[PBEsol+D3] MgZnO2 (space group R-3m), +1% uniaxial strain along [0001]: cell volume per atom = 9.5 A^3/atom